transition-state theory on RPBE with PBEsol's prefactor predicts that a single In adatom at a close-packed step of Nb(110) (remark: the same calculation in r2SCAN+rVV10 missed its lab check on barriers; the slab's magnetism may be an artefact; only a scale, as the barrier is under 3 kT) has a rate per path of hopping on the terrace (25 °C) of 9.5e+10 s⁻¹, a rate per path of hopping on the terrace (100 °C) of 1.6e+11 s⁻¹, a rate per path of hopping on the terrace (250 °C) of 2.8e+11 s⁻¹ and a rate per path of hopping on the terrace (400 °C) of 3.8e+11 s⁻¹.
r²SCAN+rVV10 gives a Hf atom (in C4H12HfN2; bonded to 2 N, and to 3 O of the surface) of the adsorbed product of the step O-H* + O-Hf(NMe2)3* → (O)2Hf(NMe2)2* + HNMe2 (earlier: Hf(NMe2)4 binds at O-H and loses NMe2 as HNMe2) on HfO2(001) (monoclinic, hydroxylated, bridging OH at 7.6 nm⁻²) (coverage 0.95 per nm²) (remark: the product may have lower forms) a shortest bond length Hf-N of 2.04 Å, a longest bond length Hf-N of 2.20 Å, a shortest bond length Hf-O (to the surface) of 2.00 Å, a longest bond length Hf-O (to the surface) of 2.03 Å and a height above the adsorbate-free surface's top heavy atom of 0.9 Å.
HSE06-D3(BJ)//r²SCAN+rVV10 predicts that the reaction O-H* + SiH2Cl2 → O-SiH2Cl* + HCl (first ligand exchange) on hydroxylated anatase TiO2(001), with 4.7 terminal OH per nm² (1.28 nm² cell) (remark: not checked against measurements; other bonds change too) has a reaction energy (from the separated reactants to the separated products) of 0.05 eV.
ωB97M-V/SMD//B3LYP-D4 predicts that the aqueous cleavage of the Ge-O bond of Ge(OH)F2-OSiH3 (a cluster model of SiGe's oxide) by HF with H3O⁺ (3 further explicit waters, etchant at 1 mol/L, its parts already together, associative path) (remark: this method missed its lab check) has an electronic energy of the third intermediate relative to the separated reactants (adduct) of -92.4 kJ/mol, an electronic energy of the fourth transition state relative to the separated reactants (Ge-O breaks) of -50.9 kJ/mol and an electronic energy of the product complex relative to the separated reactants of -96.4 kJ/mol.